DFT-r2SCAN predicts that the (001) surface of LiSc2F7 in I-4m2 has a surface energy of 0.35 J/m^2.